BaSrPtGe (space group R3m, #160), Ga substitutional on Ge, substitution level 1/7 by mBEEF (remark: doubtful: it includes the strain energy of another functional's geometry) -> substitutional energy 0.22 eV
Mg<sub>2</sub>Zn<sub>2</sub>S<sub>3</sub>Se (space group R3m, #160), In substitutional on Zn (next to 4 S), substitution level 1/8 by HSE06 (remark: doubtful: it includes the strain energy of another functional's geometry) -> substitutional energy 1.87 eV
MoSTe, Re substitutional on Mo (8-fold site) in a sheet, substitution level 1/12 by MACE-MPA-0 (machine-learned potential) -> substitutional energy 1.08 eV
Si<sub>4</sub>GeSn<sub>3</sub> (space group Pmm2, #25), Co substitutional on Si (site 3 of 3), substitution level 1/16 by r2SCAN+rVV10 -> substitutional energy 1.03 eV
La<sub>2</sub>Pd<sub>3</sub>IrSn<sub>4</sub> (space group C222, #21), Ni substitutional on Pd (4-fold site), substitution level 1/9 by HSE06 -> substitutional energy 0.86 eV
Sc<sub>4</sub>InAlN<sub>6</sub> (space group P2/m, #10), Cd substitutional on Al, substitution level 1/4 by HSE06 (remark: doubtful: it includes the strain energy of another functional's geometry) -> substitutional energy 5.00 eV
MnFe<sub>5</sub>Co<sub>6</sub> (space group C2/m, #12), Cu substitutional on Co (next to 6 Fe and 2 Mn), substitution level 1/12 by PET-OMat-S (machine-learned potential) -> substitutional energy 0.69 eV
Nb14MoIn (space group P4/mmm), Ta substituting for Nb (site 2 of 5), 1 in 28 by r2SCAN+rVV10 -> substitutional energy 0.04 eV